OFR2 predicts that Ti3ZrS3Se5 [Cm] (at 4 GPa) (remark: doubtful: the average over energy may be far from the value at the Fermi level itself, and can even change the other way) has a density of states within about 0.4 eV of the Fermi level of 0.277 states/eV per atom.

BEEF-vdW gives Mo2W2PdPt7 [Pmm2] (+1.5% biaxial strain in the (001) plane) a density of states within about 0.4 eV of the Fermi level of 0.598 states/eV per atom.

vdW-DF-C09 gives VSe2 [P-3m1] (spins alternating (0001) planes) a density of states within about 0.4 eV of the Fermi level of 0.645 states/eV per atom and a largest spin moment on one atom of 0.520 μB.

PBEsol gives Cu2Cr3TaS8 [No. 166] (remark: not the ground state) a density of states within about 0.4 eV of the Fermi level of 0.313 states/eV per atom, a spin polarisation near the Fermi level of 23.52 %, a shear modulus (Hill average) of 39.79 GPa, a Young's modulus (Hill average) of 104.7 GPa, an elastic constant C11 of 164.5 GPa and an elastic constant C12 of 80.75 GPa.

PBEsol gives NiPd3Au3Al [No. 40] (remark: doubtful) a density of states within about 0.4 eV of the Fermi level of 0.488 states/eV per atom.

WC gives Hf2ZrPd4Ge2Si2 [No. 71] a density of states within about 0.4 eV of the Fermi level of 0.331 states/eV per atom.

rMS-RPBEl predicts that ScHf3C2Te2 [No. 187] has a density of states within about 0.4 eV of the Fermi level of 0.317 states/eV per atom.

SCAN+rVV10 predicts that Ta3WCo8 [No. 160] (in the ferromagnetic phase) has a density of states within about 0.4 eV of the Fermi level of 1.049 states/eV per atom, a spin polarisation near the Fermi level of -8.79 % and a largest spin moment on one atom of 1.493 μB.